Calculated properties

binary-encounter-Bethe (BEB) theory on G0W0 levels//ωB97X-D3(BJ) run on gaseous MnOCl, name: chlorooxomanganese (remark: not checked against measurements; spin-contaminated) finished: peak total electron-impact ionization cross section = 8.41 Å², electron energy at the peak of the ionization cross section = 84 eV
r²SCAN on HSE06 geometries run on monoclinic HfO2 (space group P21/c), Ba on Hf's site next to interstitial Li, charge 0, spin 1/2, about C1 symmetry, nucleus: Ba with 8 O at 2.37 to 3.21 Å, part of the defect, 4.41 Å from the atom with the most spin (remark: this charge is never the stable one) finished: quadrupole coupling eQVzz/h of ¹³⁷Ba = -112 MHz, net spin on the atom (in its Voronoi cell) = 0.015 electrons
LAK on r²SCAN geometries run on amorphous In-Ga-Zn oxide (In:Ga:Zn = 5:1:6), In atom (bonded to 6 O; 3.90 Å from the defect) at an O vacancy (charge +2; the missing O was bonded to 1 In and 2 Zn; nearest metals In at 2.2 Å, Zn at 2.7 Å, Zn at 2.8 Å, Zn at 2.8 Å and Zn at 3.0 Å) (remark: such values missed their lab check, which had only other elements; a learned potential made the glass; includes a lasting rearrangement of the glass) finished: quadrupole coupling C_Q of ¹¹⁵In = 84 MHz
r²SCAN+rVV10 run on acetic acid adsorbed on Ge(111), with one H on each top Ge atom, coverage 0.80 per nm², intact (remark: not checked against measurements) finished: adsorption energy (negative if bound) = -0.24 eV
PBEsol (partly with r²SCAN force constants) + T-matrix and Boltzmann transport run on cubic BAs, P at an interstitial site (P(i)), charge +1, no free-carrier scattering (remark: the same calculation in r2SCAN missed its lab check on dopants that give free carriers; from a small supercell, whose images affect the defect strongly) finished: lattice thermal conductivity at 300 K (1e17 defects/cm³) = 1220 W/(m K), lattice thermal conductivity at 300 K (1e18 defects/cm³) = 1000 W/(m K), lattice thermal conductivity at 300 K (1e19 defects/cm³) = 402 W/(m K), lattice thermal conductivity at 300 K (1e20 defects/cm³) = 82.4 W/(m K)
CCSD(T)//ωB97X-D3(BJ) run on gaseous InMe3(NCMe), name: (acetonitrile)trimethylindium (remark: not checked against measurements) finished: vertical ionization energy = 8.27 eV, adiabatic ionization energy = 7.26 eV, adiabatic electron affinity = 0.14 eV, anion vertical detachment energy = 1.52 eV
HSE06 run on interstitial oxygen near the interface between amorphous Al2O3 and the underlying amorphous SiO2, 2.0 Å into the amorphous Al2O3 from interface 1, bonded to 1 Al + 1 O at charge +1, bonded to 3 Al at charge -2, Fermi level at the VBM of amorphous Al2O3, against O2 molecules (remark: one site in one model; not checked against measurements) finished: formation energy (charge +1) = -0.10 eV
LC-ωPBE-D3(BJ)/SMD//B3LYP-D4 run on H3PO4 attack on a SiF3-NHCH3 cluster representing SiCN with Si–N bond rupture in aqueous medium, 3 further explicit waters, etchant at 1 mol/L, associative path (remark: this method missed its lab check; in ωB97M-V/SMD it lies below a neighboring minimum, so is no barrier from that side) finished: Gibbs energy of the fourth transition state relative to the separated reactants (H transfer, 25 °C) = -69.9 kJ/mol
harmonic transition-state theory on RPBE//rev-vdW-DF2 run on the reaction Si3H8* → SiH3SiH2* + SiH3* on Si-terminated PtSi(011) (axes b < a < c) precovered with 5.1 F per nm², 1.58 nm² cell (remark: it may split as it lands; the barrier may be too high, as the path starts above the reactants' lowest state; the surface itself rearranges; the layer rearranges into a higher form than its reference, and a lower one may exist; the reactant is unbound in this method, so this means little) finished: log10 of the forward rate constant in s⁻¹ (200 °C) = -24.0, log10 of the forward rate constant in s⁻¹ (300 °C) = -17.5, log10 of the forward rate constant in s⁻¹ (400 °C) = -12.9
HSE06 run on interstitial H near the interface of SiO2 on GaN(1-100), 2.1 Å into the amorphous SiO2 from interface 1, bonded to 1 O at charge +1, bonded to 1 Ga at charge -1 (remark: one site in one model) finished: net spin moment (charge state +1) = 0.00 μB, length of the H atom's shortest bond, to O (charge state +1) = 1.010 Å, intrinsic atomic orbital (IAO) charge of the H atom (charge state +1) = 0.39 e
r²SCAN run on amorphous In-Ga-Zn-O (In:Ga:Zn = 5:1:3), In atom (with a share of the trapped electrons; neighbours O at 2.15, 2.26, 2.27, 2.31 and 2.49 Å; nearest metal Zn at 2.87 Å; 2.91 Å from the defect) at interstitial H (charge -1; as a hydroxyl; nearest metals Zn at 2.3 Å, Zn at 2.4 Å, In at 2.5 Å, Zn at 2.7 Å and Ga at 2.8 Å) (remark: not checked against measurements; a learned potential made the glass; the structure isn't a minimum in HSE06; it may ionize in a larger cell; metals trap two of the electrons, and in HSE06 such forms are almost never as stable as charge +1; includes a lasting rearrangement of the glass; without the cell's charged background, about 0.2 eV higher per unit of positive charge; with the core hole its sign may differ) finished: initial-state In 1s binding-energy shift (relative to its element's mean in the defect-free film) = 0.24 eV, initial-state In 1s binding-energy shift (relative to the same atom without the defect) = 0.16 eV
DD-r²SCAN run on beta-Ga2O3 (space group C2/m, #12), vacancy–Li defect pair (VO–LiGa), on the O site with 3 Ga neighbours at a mean 1.91 Å and the Ga site with 6 O neighbours at a mean 2.00 Å, net spin 1 μB at charge -1 and 0 μB at charge -2, in a metastable form at charge -2 (remark: one charge is never the lowest (negative U)) finished: mass-weighted displacement ΔQ between the charge states (-1/-2) = 6.04 amu^½ Å, largest displacement of an atom between the charge states (-1/-2) = 0.62 Å
optB88-vdW//rev-vdW-DF2 run on SiH3N(CH3)2 on Si-terminated tetragonal WSi2(112) with 8.0 preadsorbed Cl atoms per nm², 1.24 nm² cell (remark: the same calculation in rev-vdW-DF2 missed its lab check on clean surfaces; the surface itself rearranges; the layer has a lower arrangement that the search missed; may include a further rebuilding of the surface) finished: adsorption energy (negative if bound) = -0.56 eV
rev-vdW-DF2 run on solid Rh(C9H15O2)3 (C9H15O2 has SMILES CCCCC(C(C)=O)=C(C)[O-]), molecular crystal, space group P-1, 2 formula units per primitive cell, hypothetical packing copied from the Co analogue finished: mean Rh-O bond length = 1.996 Å, shortest intermolecular C-H contact = 2.63 Å, shortest intermolecular O-H contact = 2.37 Å, shortest intermolecular H-H contact = 2.15 Å
TASK run on interstitial oxygen near the interface between amorphous HfO2 and the underlying amorphous Al2O3, 5.5 Å into the amorphous Al2O3 from interface 1, bonded to 1 Al + 1 O at charge +1, bonded to 3 Al at charge -2 (remark: one site in one model; the glass itself may hold the carrier; the same calculation in HSE06 missed its lab check) finished: transition level above valence band of amorphous HfO2 (+1/0) = 0.31 eV
rev-vdW-DF2 run on unmodified RuO2 (110) surface, ordered monolayer of the phosphonic acid C8H19O3P (R-PO(OH)2 → RPO3H* + H*, R = octyl, H* on a surface anion), 2.55 molecules per nm², 1 per cell (remark: r2SCAN+rVV10's magnetism here may be an artefact; without spin, though the layer may be magnetic) finished: number of gauche bonds in the tails = 0 per cell, mean number of bonds to the surface = 2 per molecule, mean bond length from the molecule's O to the surface's Ru = 2.08 Å